interstitial Cl in amorphous InGaZnO4 (cooled at 270 K/ps), at a site where it rests at charge -1 as a chloride ion, with Cl bonded to Zn at 2.47 Å, Zn at 2.52 Å, Ga at 2.53 Å, Fermi level at the conduction band minimum, against ½Cl2 by HSE (remark: a learned potential made the glass; not checked against measurements; one site in one model) => defect formation energy E^f[X^q] for q = -1 -0.47 eV
F-terminated m-HfO2(-111) (18.3 F nm⁻²), surface F atom (bonded to Hf, and to In of the adsorbate; 0.1 Å above the adsorbate-free surface's top heavy atom; one of 2 alike) beside reacted InMe3 (split into C2H6In (on F) and CH3 (on Hf)), coverage 0.76 per nm² by r2SCAN+rVV10 (remark: the surface is metastable, as it has a lower form; other products may be lower) => F–Hf bond length 2.01 Å, interatomic distance of the F-In bond (substrate to adsorbate) 2.27 Å
cubic Cu (space group Fm-3m), P replacing Cu at the coherent twin interface with (111) twin plane by RPBE on r2SCAN geometries (remark: not checked against measurements) => ΔE_seg (site adjacent to the fault plane, nearest position, negative = segregation favored) -0.066 eV
clean Si(100)-p(2×2) with buckled dimers, F atom (in C4F6, which has no bond to the surface; bonded to C; F-C 1.30 Å; one of 2 alike) of reacted octafluorocyclobutane (split into C4F6 (with no bond to the surface) and 2 × F (on Si)), coverage 0.85 per nm² by PBEsol ΔSCF on r2SCAN+rVV10 geometries (remark: its lab check passed, but had no case like this; other products may be lower; less sure, as electrons probably drifted into a level that the hole pulls down) => binding energy Eb of the fluorine 1s level with respect to the vacuum level of the surface without adsorbates (calibrated to one measured line) 693.88 eV
α-cristobalite SiO2(101) with OSiMe3 and OH coverages of 2.4 and 2.4 nm⁻², Al atom (bonded to 2 C and Cl, and to O of the surface) of intact adsorbed AlMe2Cl, coverage 0.61 per nm² by r2SCAN ΔSCF on r2SCAN+rVV10 geometries (remark: not checked against measurements; one of several forms of this termination) => ΔEB(Al 2p3/2) relative to gaseous Me2AlCl (reference Al bound to 2 C and Cl) -2.08 eV, initial-state part of the Al 2p3/2 shift (relative to Al bonded to 2 C and Cl in gaseous AlMe2Cl) -1.06 eV, final-state (screening) part of the Al 2p3/2 shift (relative to Al bonded to 2 C and Cl in gaseous AlMe2Cl) -1.02 eV
isolated neutral Mg–Ru diatomic system, lowest electronic state found, relative to the separate atoms by scalar-relativistic Hartree-Fock (remark: not checked against measurements) => interaction energy at a separation of 1.8 Å 4.594 eV, interaction energy at a separation of 2 Å 2.215 eV, interaction energy at a separation of 2.2 Å 0.983 eV, interaction energy at a separation of 2.4 Å 0.384 eV
decomposition of surface-bound MoOCl to surface-bound MoCl and oxygen adatom on Mo(321) by rev-vdW-DF2 => stretched Mo-O bond length in the TS geometry (bond breaking) 2.59 Å, ν_imag of the transition state (magnitude, slab frozen) 94 cm^-1, net Bader charge on the adsorbate in the activated complex -1.39 e, ZPVE correction to the forward barrier height -0.02 eV
Ru(C6H6)(chd) adsorbed on Ru(0001) precovered with 7.5 NH per nm², 1.59 nm² cell, chd: 1,3-cyclohexadiene by rev-vdW-DF2 => net atoms-in-molecules (AIM) charge of the adsorbate -0.02 e, ΔΦ (after minus before adsorption) -0.04 eV, highest harmonic wavenumber of the adsorbate 3104 cm^-1
amorphous Al2O3 with 7.2 OH per nm², carrying the product of Mo(C6H6)2 → Mo(C6H6)* + C6H6, H2 adsorbed, 1.11 nm² cell by r2SCAN+rVV10 (remark: one patch of a glass that a learned potential made; the precursor's own reaction is doubtful; the slab has a lower form) => nearest-neighbour distance from the molecule's H to surface Mo 1.85 Å, largest relative increase in intramolecular H–H bond length on adsorption 14 %, Bader charge of the adsorbate -0.12 e
wurtzite BeO, point defect Cr_Be by HSE (remark: this charge state isn't settled) => closest chromium–oxygen distance, charge state -1 1.98 Å, Δr(Cr) from the lattice site, q = -1 0.06 Å, closest chromium–oxygen distance, charge state -2 1.97 Å, Δr(Cr) from the lattice site, q = -2 0.12 Å
the reaction NbCp(CO)4* → Nb(cyclo[CCHCHCHCH])(CO)4* + H* on Si-terminated NbSi2(10-12) precovered with 15.6 Nb per nm², 2.05 nm² cell by harmonic transition-state theory on optB88-vdW//rev-vdW-DF2 (remark: the same calculation in rev-vdW-DF2 missed its lab check on clean surfaces' barriers; the surface itself rearranges; it may split as it lands; the barrier may be too high, as the path starts above the reactants' lowest state; may be too fast, as any rise to the separated fragments isn't counted) => log10 of the forward rate coefficient in s⁻¹ at 200 °C -6.1, log10 of the forward rate coefficient in s⁻¹ at 300 °C -2.7, log10 of the forward rate coefficient in s⁻¹ at 400 °C -0.2
reaction Rh(C2H4)2Cp(g) + 5 (CH3)2NNH2(g) → Rh(s) + 5 CH3NCH2(g) + 2 C2H4(g) + 5 HCN(g) + 15/2 H2(g) by rev-vdW-DF2 (remark: this method missed its lab check, putting depositions too far uphill) => electronic contribution to the reaction energy 8.94 eV, ΔG_rxn (200 °C, each gas at 1 bar) -2.92 eV, ΔG_rxn (300 °C, each gas at 1 bar) -4.90 eV, ΔG_rxn (400 °C, each gas at 1 bar) -6.90 eV
hexagonal SiC (space group P63mc), one Sb atom in place of Si at a (4,4) stacking fault (quadruple Shockley type) on the (0001) plane, 4H polytype, Zhdanov numbers counted towards the Si face, charge +1, relative to its hexagonal site in the bulk on the polar fault's lower-energy side by HSE06 on r2SCAN geometries (VASP) (remark: not checked against measurements; uncertain by about 0.01 eV from the potential step across the fault) => relative defect energy ΔE at a hexagonal (h) site 0.9 Å from the fault mid-plane towards the anion-polar face 0.130 eV, segregation energy in a cubic-stacked layer 1.6 Å from the fault centre towards the cation face 0.146 eV, relative defect energy ΔE at a cubic (k) site 3.5 Å from the fault mid-plane towards the anion-polar face 0.118 eV
the gas-phase dissociation Ge(CH2Ph)Cl3 → Ge(CH2Ph)Cl2 + Cl by r2SCAN-D4//ωB97X-D3(BJ) (remark: not checked against measurements) => bond dissociation energy at 0 K 3.86 eV